half-Heusler HfRuSb by LDA => average DOS within approximately ±0.4 eV of the Fermi level 1.016 states/eV per atom
Au5Ge (gold germanide) (P-1) by HSE12 => average DOS within approximately ±0.4 eV of the Fermi level 0.257 states/eV per atom
Zr6Al2GaC3 (C2/m), -3% biaxial strain in the (001) plane by r2SCAN+SOC => average DOS within approximately ±0.4 eV of the Fermi level 0.385 states/eV per atom, energy difference ΔE with respect to the unstrained lattice 29.79 meV atom⁻¹, ⟨σ∥⟩ (tension positive) -9.399 GPa
NbW3S8 (niobium tungsten sulfide) (R-3m) by BEEF-vdW => average DOS within approximately ±0.4 eV of the Fermi level 0.408 states/eV per atom, VRH shear modulus G 22.83 GPa, Hill-averaged Young's modulus 54.61 GPa, second-order elastic constant C11 152.4 GPa, second-order elastic constant C12 5.94 GPa, second-order elastic constant C13 7.85 GPa
intermetallic CrCo2 (Fmmm) by HSE06 => average DOS within approximately ±0.4 eV of the Fermi level 0.655 states/eV per atom, maximum phonon frequency at Γ (simulation cell) 333.5 cm^-1
intermetallic Sc6Pt4AlGa (C2/m) by HSE06 => average DOS within approximately ±0.4 eV of the Fermi level 0.458 states/eV per atom, maximum phonon frequency at Γ (simulation cell) 378.7 cm^-1
intermetallic Y2Zn4Al3Ga (C222) by GGA-PBEsol => average DOS within approximately ±0.4 eV of the Fermi level 0.264 states/eV per atom, VRH shear modulus G 56.33 GPa, Hill-averaged Young's modulus 139.6 GPa, maximum phonon frequency at Γ (simulation cell) 329.8 cm^-1, enthalpy of mixing ΔH_mix from the I4/mmm end members YZn2Ga2 and YZn2Al2 -1.357 meV atom⁻¹, Hill-averaged Poisson ratio 0.239
Au2Ag8InSb (gold silver indium antimonide) (C2/m), under 2.5 GPa by HSE12 (remark: doubtful) => average DOS within approximately ±0.4 eV of the Fermi level 0.196 states/eV per atom
intermetallic Zr3Sc3Ru2Pt4 (I4/mmm) by r²SCAN => average DOS within approximately ±0.4 eV of the Fermi level 0.590 states/eV per atom
Ba3Sc2ZrO9 (barium scandium zirconium oxide) (P-3m1), +4.5% (11-20) biaxial strain, out-of-plane dimension fixed by rMS-RPBEl => average DOS within approximately ±0.4 eV of the Fermi level 0.819 states/eV per atom
intermetallic HfZr5Rh4Cu2 (I4mm) by r²SCAN => average DOS within approximately ±0.4 eV of the Fermi level 0.787 states/eV per atom, maximum phonon frequency at Γ (simulation cell) 208.9 cm^-1, enthalpy of mixing ΔH_mix from the P4/mmm end members Hf3Rh2Cu and Zr3Rh2Cu 2.896 meV atom⁻¹
intermetallic WCuIrRh (F222) by HSE06 => average DOS within approximately ±0.4 eV of the Fermi level 0.332 states/eV per atom
Yb6NbO12 (ytterbium niobium oxide) (R-3), same cell size and shape as Y6NbO12 by GGA-PBEsol (remark: doubtful: two programs disagree under PBEsol) => average DOS within approximately ±0.4 eV of the Fermi level 3.412 states/eV per atom
SrCu2O3 (Pmmn), -1.5% uniaxial strain along [001] by optB88-vdW => average DOS within approximately ±0.4 eV of the Fermi level 0.297 states/eV per atom
intermetallic Sc6Au4AlIn (I4/mmm) by vdW-DF3-opt2 => average DOS within approximately ±0.4 eV of the Fermi level 0.787 states/eV per atom
intermetallic Ca10CuAg (I4/mmm), -1.2% biaxial strain parallel to (110) by HISS => average DOS within approximately ±0.4 eV of the Fermi level 0.773 states/eV per atom, energy difference ΔE with respect to the unstrained lattice 1.524 meV atom⁻¹, ⟨σ∥⟩ (tension positive) -0.551 GPa